| Formula | System | Functional | Remark | Stretching force constant between H and As (the nearest As) [eV/Å²] | Stretching force constant between H and Al (the nearest Al) [eV/Å²] | Stretching force constant between H and Al (the 2nd nearest Al) [eV/Å²] | Stretching force constant between H and Al (the 3rd to 4th nearest Al) [eV/Å²] | Stretching force constant between H and As (the 2nd to 3rd nearest As) [eV/Å²] | Stretching force constant between H and As (the 4th nearest As) [eV/Å²] |
|---|---|---|---|---|---|---|---|---|---|
| zinc blende aluminium arsenide | Hᵢ, in the q = +1 charge state | r2SCAN | rough, as an atom is too loosely held to be harmonic | 12.6 | 1.5 | 0.2 | 0.2 | 0.5 | 0.5 |